With DD-PBE0 on HSE06 geometries, we obtain for a B–Ti defect pair (BMg–TiMg) in MgO in #225 (charge -1, spin 1, about Cs symmetry, nucleus: Mg with 6 O at 1.96 to 2.14 Å, 6.64 Å from the atom with the most spin) (remark: the isotropic part lacks core polarization) an isotropic ²⁵Mg hyperfine coupling a of -1.18 MHz and an axial ²⁵Mg hyperfine coupling b (A∥ = a + 2b) of -0.10 MHz.